* fluorinated cubic bixbyite In2O3(111) with F density 10.1 nm⁻², etch step *InF3 + HF(g) → *InF3-F + H (on 1 O) (HF splitting its H-F bond), at a site with one In that starts bonded to O at 2.09, O at 2.17, O at 2.29, F at 2.11, F at 2.16 and F at 2.24 Å, 1.78 nm² cell: r2SCAN+rVV10 (remark: the surface has many forms, and lower ones may exist) Δμ_⊥ per cell (initial surface → TS, outward positive) -0.04 e Å
* amorphous indium gallium zinc oxide with an atomic ratio of In:Ga:Zn = 2:3:1, H atom (neighbours Ga at 1.56 Å (which has 3 O); nearest O at 2.25 and 2.35 Å) at interstitial H (charge -1; as H on metal; nearest metals Ga at 1.6 Å, Ga at 2.3 Å, Ga at 2.5 Å, Ga at 2.7 Å and Ga at 3.0 Å): LAK on r2SCAN geometries (remark: such values missed their lab check, which had only other elements; a learned potential made the glass; usually not the lowest form at this charge) electric quadrupole coupling constant C_Q of the ²H nucleus 0.079 MHz, electric field gradient asymmetry parameter 0.17
* rhodium aluminide (space group #221), vacancy-mediated migration of Sn, starting from Sn_Rh + V_Rh, lowest-energy pair with Sn moved to the Al site: r2SCAN meta-GGA (remark: not checked against measurements; an upper bound; activation energies built on it missed their lab check) migration energy for three-dimensional diffusion 3.74 eV, highest saddle-point energy for solute jumps, relative to the most stable solute–vacancy pair 1.24 eV
* fcc Ir Σ5 (001) twist grain boundary containing Zn, one solute per 0.74 nm² of GB, occupying the Ir site that is most compressed: r2SCAN meta-GGA (remark: this method missed its lab check) dopant or impurity segregation energy, bulk Ir substitutional site as zero (negative if trapped) -0.11 eV